First-principles data

* gas-phase ion-pair formation e⁻ + CrO2(OH)(OtBu) → CrO2(OtBu)⁺ + OH⁻ + e⁻: ωB97M-V//ωB97X-D3(BJ) (remark: not checked against measurements) thermochemical threshold energy at 0 K 11.13 eV
* net deposition reaction of MoSi2(s) from Mo(N(CH3)2)4(g) and 2 SiH3CH3(g), releasing 4 CH3NCH2(g), 5 H2(g) and 2 CH3(g): r2SCAN+rVV10//rev-vdW-DF2 (remark: this method missed its lab check, putting depositions too far uphill) electronic reaction energy 6.06 eV, reaction free energy with each gas at 1 bar (200 °C) -0.08 eV, reaction free energy with each gas at 1 bar (300 °C) -1.15 eV, reaction free energy with each gas at 1 bar (400 °C) -2.24 eV